Computed values

GLLB-SC run on Al3B5N8 [Cm], -1% uniaxial deformation along [100] finished: theoretical smallest direct gap = 5.493 eV
mBJ run on 4H-zinc sulfide finished: theoretical smallest direct gap = 3.862 eV [experiment: band gap 3.85 eV (4H)]
PBEsol run on Ca2GeO4 [P63mc] finished: energy relative to the P21/c structure = 268.7 meV/atom
MACE-MPA-0 (machine-learned potential) run on SnSiO4 [C2], -1.5% uniaxial strain along [010] finished: volume = 18.6 Å³ per atom
PBE+D3(BJ) run on AlAs3B2 [P-6m2] finished: density = 4.301 g/cm³, mean distance to the nearest neighbour = 2.096 Å, lattice constant a = 3.389 Å, lattice constant c = 21.21 Å, mean distance from the As site to its 3 nearest neighbours = 2.158 Å
SCAN run on HfN4Nb2Ta [P4/mmm] (remark: doubtful: it includes the strain energy of another functional's geometry) finished: formation energy = -1.21 eV per atom
PBE run on ordered ZnS0.75Se0.25 [P3m1] finished: volume = 21.0 Å³ per atom
PBE0 run on tin(II) bromide iodide [P4/nmm] finished: theoretical band gap = 2.65 eV
GW (G0W0 from PBE) run on potassium antimonide [Fm-3m], P = 2 GPa finished: theoretical smallest direct gap = 2.645 eV [experiment: K3Sb (hexagonal, P63/mmc): band gap 1.1 eV (n-type photocathode)]
rev-vdW-DF2 run on Ge2BiSb3Te8 [Pm], -1.6% biaxial strain in the (001) plane finished: longest distance from Te to its first shell of neighbours = 3.257 Å, strain normal to the (001) plane = 1.851 %
PBE run on CN4Nb3Ti2 [Immm] finished: density of states within about 0.2 eV of the Fermi level = 0.437 states/eV per atom
rigid-ion Morse (force field) run on Co3MgO4 [Pm] finished: bulk modulus = 117 GPa